Calculated properties

1. AsRu$_2$Se (Pmm2): PBEsol (remark: doubtful: it includes the strain energy of another functional's geometry) formation energy per atom 0.1 eV per atom
2. PS$_2$Se$_2$V (P3m1): LDA (remark: doubtful: it includes the strain energy of another functional's geometry) formation energy per atom -0.4 eV per atom